Calculated properties

crystal & symmetry & functional & result \\
\hline
GaOF & P41212 & HSE06 & calculated least direct gap 5.07 eV; calculated band gap with spin-orbit coupling 5.07 eV \\
Na$_2$Zn$_2$O$_3$ & P4$_3$2$_1$2, #96 & HSE06 & calculated least direct gap 2.94 eV \\
TlZn$_3$GaO$_6$ & R3m, #160 & HSE06 & calculated least direct gap 2.03 eV \\
Ce$_3$Zr$_5$O$_{16}$ & C222, #21 & HSE06 & calculated least direct gap 3.55 eV \\
Sr$_3$Al$_2$P$_4$ & C2/c, #15 & HSE06 & calculated least direct gap 1.95 eV; calculated band gap with spin-orbit coupling 1.95 eV \\
Mn$_2$As$_3$O$_6$Br & P2/c, #13 & r2SCAN+U+rVV10 & calculated least direct gap 2.93 eV; calculated band gap with spin-orbit coupling 2.92 eV \\
Mg4CdSe5 & P3m1 & HSE06 & calculated least direct gap 2.62 eV; calculated band gap with spin-orbit coupling 2.48 eV \\
AgZn$_2$GaSe$_4$ & I$\bar{4}$2m, #121 & HSE06 & calculated least direct gap 1.77 eV; calculated band gap with spin-orbit coupling 1.68 eV; density 5.37 g/cm³; energy above competing phases 8 meV/atom \\